Task: estimate the r²SCAN with HSE06 band edges result for an interstitial Pt atom (Pt_{i}) in B-tantalum(V) oxide (remark: a lower state may be missing; spin-orbit coupling matters here, and is left out; less sure for a partly filled d or f shell; an unsure finite-size correction; the carriers may be the host's own; a charge may not be stable; the host's gap is unsure).
Answer: transition level above valence band (+5/+4) 0.59 eV and transition level below conduction band (+5/+4) 4.15 eV

Q: What does r²SCAN with HSE06 band edges give for an interstitial C atom (C_{i}) in rutile magnesium fluoride (remark: a lower state may be missing; the guest may have taken a host atom's site; an unsure finite-size correction; the host's gap may be too narrow)?
A: The transition level above valence band (-1/-3) is 8.95 eV and the transition level below conduction band (-1/-3) is 0.52 eV.

Q: What does HSE06 hybrid DFT give for the complex formed by Si incorporated on the Hf sublattice and F incorporated on the O sublattice (SiHf–FO) in monoclinic hafnium dioxide [P21/c, #14] (ground-state structure at each charge state q) (remark: not checked against measurements)?
A: The transition level above valence band (+1/0) is 4.73 eV, the pressure coefficient of the transition level's height above the valence band (+1/0) is 27 meV/GPa and the pressure coefficient of the transition level's depth below the conduction band (+1/0) is -27 meV/GPa.

Q: What does r²SCAN+rVV10 + spin-orbit coupling give for interstitial Cr inside the layer in free-standing monolayer 2H-WSe2 (remark: the same atoms are lower as another defect; such values missed their lab check)?
A: The transition level above valence band (+2/+1) is -0.46 eV, the transition level below conduction band (+2/+1) is 1.87 eV, the transition level relative to the vacuum level (+2/+1) is -5.55 eV, the transition level above valence band (+1/0) is 0.45 eV, the transition level below conduction band (+1/0) is 0.96 eV and the transition level relative to the vacuum level (+1/0) is -4.64 eV.

Task: estimate the HSE06 hybrid DFT result for Na on Ti's site in tetragonal BaTiO3 [P4mm] (remark: the perfect host is probably unstable at 0 K; a charge may not be stable; the host's gap is unsure).
Answer: transition level above valence band (+1/0) 0.05 eV and transition level below conduction band (+1/0) 3.32 eV

Task: estimate the r2SCAN meta-GGA result for Li incorporated on the Ga sublattice (LiGa) in wurtzite gallium(III) nitride (net spin moment: 1 μB for charge -1, 0 μB for charge -2) (remark: this method missed its lab check).
Answer: transition level above valence band (-1/-2) 0.72 eV and transition level below conduction band (-1/-2) 1.65 eV

Q: What does HSE06 hybrid DFT give for hydrogen atom replacing sulfur in a free-standing 1T-SnS2 monolayer (remark: such values missed their lab check)?
A: The transition level above valence band (+1/0) is 1.90 eV, the transition level below conduction band (+1/0) is 0.62 eV, the transition level relative to the vacuum level (+1/0) is -5.54 eV, the transition level above valence band (0/-1) is 2.29 eV, the transition level below conduction band (0/-1) is 0.23 eV and the transition level relative to the vacuum level (0/-1) is -5.15 eV.

Q: What does DD-RSH-CAM give for Cr incorporated on the Al sublattice (CrAl) in α-aluminium oxide [R-3c, #167] (remark: less sure for a partly filled d or f shell; the carriers may be the host's own; a charge may not be stable; the host's gap may be too wide; this method missed its lab check)?
A: The transition level above valence band (+2/+1) is 0.94 eV and the transition level below conduction band (+2/+1) is 9.04 eV.

Q: What does DD-RSH-CAM give for Ag incorporated on the Si sublattice (AgSi) in β-silicon carbide (remark: less sure for a partly filled d or f shell)?
A: The transition level above valence band (+1/0) is 0.54 eV, the transition level below conduction band (+1/0) is 1.91 eV, the transition level above valence band (0/-1) is 1.78 eV and the transition level below conduction band (0/-1) is 0.66 eV.

Task: estimate the G₀W₀@r²SCAN + r²SCAN relaxation energies result for an interstitial W atom (W_{i}) in fluorite calcium fluoride (remark: a lower state may be missing; spin-orbit coupling matters here, and is left out; less sure for a partly filled d or f shell; an unsure finite-size correction; the host's gap may be too narrow; not converged with the cell's size; not checked against measurements).
Answer: transition level above valence band (+3/+2) 6.12 eV and transition level above valence band (+2/+1) 8.54 eV

Task: estimate the DD-RSH-CAM result for F on Se's site in As2Se3 [C2/m] (on the 4i site with 3 As neighbours at a mean 2.64 Å) (remark: this method missed its lab check).
Answer: transition level above valence band (+1/-1) 0.58 eV and transition level below conduction band (+1/-1) 0.36 eV

Task: estimate the r²SCAN+rVV10 result for an adatom of Cl on free-standing monolayer 2H-MoS2 (remark: such values missed their lab check).
Answer: transition level above valence band (+1/0) 0.28 eV, transition level below conduction band (+1/0) 1.49 eV, transition level relative to the vacuum level (+1/0) -5.88 eV, transition level above valence band (0/-1) 1.18 eV, transition level below conduction band (0/-1) 0.59 eV and transition level relative to the vacuum level (0/-1) -4.98 eV

Q: What does r2SCAN meta-GGA give for N on O's site in amorphous In-Ga-Zn oxide (In:Ga:Zn = 3:1:1) (at an O site originally bonded to Ga at 1.85 Å, Ga at 1.95 Å, In at 2.16 Å) (remark: a learned potential made the glass; not checked against measurements, and a related check on crystals missed; one site in one model; in a larger cell the conduction band may take its electrons)?
A: The transition level above valence band (+1/-1) is 1.21 eV.

Task: estimate the r²SCAN+rVV10 with HSE06 band edges result for W on Al's site in AlSb [F-43m] (remark: spin-orbit coupling matters here, and is left out; less sure for a partly filled d or f shell).
Answer: transition level above valence band (+1/0) 0.95 eV, transition level below conduction band (+1/0) 0.81 eV, transition level above valence band (0/-1) 1.39 eV and transition level below conduction band (0/-1) 0.37 eV

Q: What does HSE06 hybrid DFT give for interstitial Se inside the layer in free-standing monolayer InSe (remark: such values missed their lab check)?
A: The transition level above valence band (+2/+1) is -0.04 eV, the transition level below conduction band (+2/+1) is 2.30 eV, the transition level relative to the vacuum level (+2/+1) is -6.47 eV, the transition level above valence band (+1/0) is 0.00 eV, the transition level below conduction band (+1/0) is 2.27 eV and the transition level relative to the vacuum level (+1/0) is -6.44 eV.

Q: What does DD-r²SCAN give for Ag incorporated on the Zn sublattice (AgZn) in B4 zinc(II) oxide (net spin moment: 2 μB for charge +1, 1 μB for charge 0)?
A: The transition level above valence band (+1/0) is 0.64 eV and the transition level below conduction band (+1/0) is 2.71 eV.

Task: estimate the HSE06 hybrid DFT result for substitutional As on the Se site in freestanding 2H-MoSe2 monolayer (remark: depends on the cell's size; such values missed their lab check).
Answer: transition level above valence band (+1/0) -0.19 eV, transition level below conduction band (+1/0) 2.16 eV and transition level relative to the vacuum level (+1/0) -5.91 eV

Task: estimate the DD-RSH-CAM + a hydrogenic model with r²SCAN's band mass result for an interstitial Ag atom (Ag_{i}) in diamond-cubic germanium [Fd-3m, #227] (remark: an unsure finite-size correction; a lower state may be missing; spin-orbit coupling matters here, and is left out; too shallow, from the light mass at Γ; less sure for a partly filled d or f shell; this method missed its lab check).
Answer: transition level above valence band (+1/0) 0.71 eV and transition level below conduction band (+1/0) 0.00 eV

Task: estimate the r²SCAN+rVV10 + spin-orbit coupling result for Ta on Zr's site in free-standing monolayer 1T-ZrS2 (remark: such values missed their lab check).
Answer: transition level above valence band (-1/-2) 1.93 eV, transition level below conduction band (-1/-2) -0.44 eV and transition level relative to the vacuum level (-1/-2) -4.82 eV

Task: estimate the HSE06 hybrid DFT result for Pd incorporated on the In sublattice (PdIn) in cubic indium sesquioxide (Wyckoff 8a site, 6-fold coordinated by O, mean neighbour distance 2.18 Å) (remark: less sure for a partly filled d or f shell; the host's gap may be too narrow).
Answer: transition level above valence band (+1/0) 2.27 eV and transition level below conduction band (+1/0) 0.34 eV

Q: What does HSE06 hybrid DFT give for P incorporated on the O sublattice (PO) in orthorhombic HZO (HfZrO4) [Cmmm, #65] (site 4g, first coordination shell of 1 Hf and 2 Zr, d_avg = 2.10 Å) (remark: the host's gap may be too narrow; not checked against measurements)?
A: The transition level above valence band (+3/-1) is 3.25 eV and the transition level below conduction band (+3/-1) is 2.07 eV.

Task: estimate the HSE06 hybrid DFT result for a vacancy on an inner site of N in free-standing monolayer MoSi2N4 (remark: such values missed their lab check).
Answer: transition level above valence band (+1/0) 0.85 eV, transition level below conduction band (+1/0) 1.44 eV, transition level relative to the vacuum level (+1/0) -4.95 eV, transition level above valence band (0/-1) 1.65 eV, transition level below conduction band (0/-1) 0.63 eV and transition level relative to the vacuum level (0/-1) -4.14 eV

Task: estimate the DD-r²SCAN result for the complex formed by Li incorporated on the Zn sublattice and Al incorporated on the Zn sublattice (LiZn–AlZn) in monoclinic IGZO (InGaZnO4) [P2/m, #10] (ordered cations, ground-state configuration in each charge state) (remark: not checked against measurements).
Answer: transition level above valence band (+1/0) 0.85 eV, pressure coefficient of the transition level's height above the valence band (+1/0) -26 meV/GPa and pressure coefficient of the transition level's depth below the conduction band (+1/0) 49 meV/GPa

Task: estimate the dielectric-dependent range-separated hybrid r²SCAN result for fluorine atom replacing sulfur in a free-standing 1T-HfS2 monolayer (remark: a shallow level, mostly set by the cell's size; depends on the cell's size; such values missed their lab check).
Answer: transition level above valence band (+1/0) 2.41 eV, transition level below conduction band (+1/0) 0.65 eV and transition level relative to the vacuum level (+1/0) -5.09 eV